Computed values

CsLaTeBr2 (space group Cmcm) by r²SCAN+rVV10 → magnitude of C_Q(La) 51.0 MHz, highest ν_NQR(La) 10.9 MHz, V_zz(Te) -13.7 ×10²¹ V/m², Te quadrupolar asymmetry parameter η_Q 0.03, V_zz(Br) 5.69 ×10²¹ V/m², Br quadrupolar asymmetry parameter η_Q 0.16